Computed values

formula  space group  theory  CIELAB lightness L*  CIELAB a*  yellowness (b*)  chroma C*
tetragonal LaRuGa$_6$  No. 123  r2SCAN  77  0.00  -1  1
orthorhombic Ag$_2$BrF$_2$  No. 71  r2SCAN  76  -7  29  30
La4PNTe2  P2/m  r2SCAN+rVV10  57  -3  -3  4
RbAu4Ga4  I4/m  r2SCAN  84  -3  0.00  3